Simulation summary

Q: What does rev-vdW-DF2 give for an ordered monolayer of the thiol C6H5F9S (R-SH → RS* + ½ H2, R = 1H,1H,2H,2H-perfluorohexyl) on bare Ta(110) surface (3.26 × 10¹⁴ molecules/cm², 1 per cell) (remark: not checked against measurements)?
A: The reaction energy per molecule (from the uncoated surface and the gas, negative if favourable) is -3.36 eV, the reaction energy per area (from the uncoated surface and the gas, negative if favourable) is -10.9 eV/nm² and the work function of the uncoated surface is 5.00 eV.

Q: What does PBEsol ΔSCF on r2SCAN+rVV10 geometries give for a surface O atom (bonded to 2 Hf, and to Si of the adsorbate; 0.2 Å below the adsorbate-free surface's top heavy atom; one of 2 alike) beside intact adsorbed Si2Cl6 on pristine monoclinic HfO₂(001) (surface concentration Γ = 0.95 nm⁻²) (remark: its lab check passed, but had no case like this; the surface is metastable, as it has a lower form; at best metastable, as a reacted form is lower)?
A: The core-level O 1s binding energy (from the vacuum level of the adsorbate-free surface, calibrated to one measured line) is 535.90 eV and the core-level O 1s binding-energy shift (relative to the substrate's own line) is -0.29 eV.